According to PBEsol, AgBS2(001) surface (space group C2/c, #15) (11.6 Å film) has a surface energy of 0.4 J/m2. According to PBEsol, Rb2SbF5(001) surface (space group Cmcm, #63) (16.9 Å film) has a surface energy of 0.2 J/m2. At the r2SCAN level, PtAuSn4(101) surface (space group P4/mmm, #123) (7.6 Å film) shows a surface energy of 0.4 J/m2. At the r2SCAN+SOC level, Pt3AuZn4(110) surface (space group P4/mmm, #123) (10.1 Å film) (remark: doubtful: it includes the strain energy of another functional's geometry) shows a surface energy of 1.6 J/m2. According to PBEsol, VRu3(0001) surface (space group P6_3/mmc, #194) (8.4 Å film) has a surface energy of 2.5 J/m2. According to HSE06, Ti2V2GaS8(110) surface (space group Imm2, #44) (14.5 Å film) (remark: doubtful: it includes the strain energy of another functional's geometry) has a surface energy of 0.3 J/m2. At the PBEsol level, the (110) surface of Sc2CoIn (space group P4/mmm) (4.5 Å film) shows a surface energy of 1.3 J/m2. According to SOGGA, the (100) surface of Zn4STe3 (space group I-42m) (14.7 Å film) (remark: doubtful: it includes the strain energy of another functional's geometry) has a surface energy of 0.7 J/m2.